Hf$_{4}$Ir$_{2}$In$_{5}$ (Pbam) / DFT-r2SCAN / mass per unit volume 12.22 g/cm³ / decomposition energy ΔE$_{d}$ (compound minus competing phases) 46 meV per atom / E$_{coh}$ per atom 5.25 eV atom⁻¹ / density of states at the Fermi level 0.33 per eV per atom
Sc$_{4}$SiSe$_{3}$ (I4/mmm) / r2SCAN+rVV10 / net magnetization 0.00 μB/atom
Ti$_{3}$VN$_{2}$ (Cmcm) / DFT-r2SCAN / formation enthalpy -1.35 eV atom⁻¹
PbLa2S4 (I-42d) / DFT-HSE06 / computed band gap 2.80 eV
Ni$_{2}$MnGe(112) surface (I4/mmm), slab: large / RPBE / energy of hydrogen adsorption with the revised Perdew–Burke–Ernzerhof (RPBE) functional -0.52 eV / energy of chlorine adsorption with the revised Perdew–Burke–Ernzerhof (RPBE) functional -1.09 eV / difference in energy of adsorption (H minus Cl) at the GGA-RPBE level 0.57 eV
TlIn$_{2}$GaTe$_{4}$ (I222) / the study of doping limits (r2SCAN+rVV10, against HSE06's band edges) / CBM energy minus n-type Fermi-level pinning energy 0.11 eV
Sc$_{7}$W$_{12}$TcO$_{48}$ (P1) / DFT-r2SCAN / volume per atom 18.2 Å3/atom
Bi2SeS2 (R-3m) / rev-vdW-DF2 / net magnetization 0.00 μB/atom
Cu$_{2}$AlBS$_{4}$ (I-4) / DFT-HSE06 / computed band gap 3.02 eV
Sc$_{5}$W$_{2}$C$_{7}$(010) surface (Cmmm) / r2SCAN+rVV10 / surface energy σ 2.17 J/m^2
As$_{2}$Te$_{2}$S (P2$_{1}$/c) / r2SCAN+rVV10 / volume per atom 28.8 Å3/atom
Hg$_{2}$InBi$_{5}$(100) surface (Cm) / r2SCAN+rVV10 / surface energy σ 0.48 J/m^2